{"formula": "low-cristobalite SiO2(101) (single-silanol coverage: 4.9 nm⁻²)", "case": "band of the antisymmetric C-H stretch of CH3 bonded to Si (6 modes per cell) at the reacting site before the step O-SiMe3* + SiCl4 → O-SiCl3* + SiMe3Cl (earlier: SiMe3(NMe2) binds at O-H and loses NMe2 as HNMe2), 1.6 nm² cell", "xc": "r2SCAN+rVV10", "avg. bond length (stretching bonds) [angstrom]": 1.095, "Cartesian interatomic force constant along the bond [eV/Å²]": 30.0}
{"formula": "baddeleyite-type hafnium(IV) oxide", "case": "pair made of oxygen-site sulfur and a hydrogen interstitial defect, on the O site with 3 Hf neighbours at a mean 2.08 Å, net spin 0 μB at charge +3 and 1 μB at charge +2", "xc": "r2SCAN", "remark": "it has rearranged away from the named sites; one charge is never the lowest (negative U); such energies were too low in their lab check", "vertical emission energy for radiative electron capture at charge state +3 [eV]": 0.94}
{"formula": "bare α-Al2O3(0001)", "case": "etch step PF3(g) → F (on 1 Al) + PF2 (on 1 Al and 1 O), with the surface's Al-O parted (PF3 breaking its P-F bond), 1.37 nm² cell", "xc": "transition-state theory on r2SCAN+rVV10", "remark": "not checked against measurements", "decadic logarithm of the barrier-crossing frequency per vacant site in s⁻¹ from the gas at 1 Torr and 600 °C": 3.5, "log10 of the forward rate constant (s⁻¹) at 25 °C, starting from the adsorbed reactant": 7.0, "log10 of the forward rate constant (s⁻¹) at 250 °C, starting from the adsorbed reactant": 9.0, "log10 of the forward rate constant (s⁻¹) at 600 °C, starting from the adsorbed reactant": 10.1}
{"formula": "one adsorbed P atom on an W(100) substrate", "xc": "transition-state theory on PBEsol with r2SCAN+rVV10's prefactor", "remark": "the same calculation in r2SCAN+rVV10 missed its lab check on barriers", "hopping rate per path in the easiest direction at 25 °C [s⁻¹]": 3.2e-20, "hopping rate per path in the easiest direction at 100 °C [s⁻¹]": 1.1e-13, "hopping rate per path in the easiest direction at 250 °C [s⁻¹]": 2.9e-06, "hopping rate per path in the easiest direction at 400 °C [s⁻¹]": 0.038}
{"formula": "clean m-ZrO2 (001) surface", "case": "etch step *OH + *OH → *O + H2O(g) (H2O forming from OH and a neighbouring OH; once the site has reacted with 2 HCl), 1.07 nm² cell", "xc": "transition-state theory on rev-vdW-DF2//r2SCAN+rVV10", "remark": "not checked against measurements; the initial surface may have a lower form; the products lie above the transition state; the surface is metastable, as it has a lower form", "log10(k/s⁻¹) for barrier crossing at 25 °C": -5.7, "log10(k/s⁻¹) for barrier crossing at 250 °C": 2.3, "log10(k/s⁻¹) for barrier crossing at 600 °C": 6.6}